| formula | case | theory | Rh-C distance in the transition state (breaking bond) [Å] | magnitude of the transition state's imaginary frequency (rigid slab) [cm-1] | net Bader charge on the adsorbate in the transition state [e] | zero-point correction to the forward barrier [eV] |
|---|---|---|---|---|---|---|
| reaction Rh(C2H4)(acac)* → Rh(acac)* + C2H4* on Rh(211) | acac: acetylacetonate | rev-vdW-DF2 | 2.43 | 67 | -0.34 | -0.07 |